Task: estimate the transition-state theory on rev-vdW-DF2//r2SCAN+rVV10 result for the reaction O-H* + Hf(NO3)4 → O-Hf(NO3)3* + HNO3 at a full inhibitor layer of bis(dimethylamino)dimethylsilane (bound by SiMe2(NMe2)2 + H* → SiC4H12N* + C2H7N; 2.1 per nm²) on a-SiO2 (4.1 OH/nm²) (1.45 nm² slab cell, gas phase at 10 Pa) (remark: not checked against measurements; from a constrained structure, not a true saddle; one patch of a glass that a learned potential made; the slab has a lower form; with estimated vibrations).
Answer: log10 of the net rate per site in s⁻¹ at 150 °C, ignoring competing reactions -9.9, log10 of the net rate per site in s⁻¹ at 250 °C, ignoring competing reactions -8.4 and log10 of the net rate per site in s⁻¹ at 350 °C, ignoring competing reactions -7.4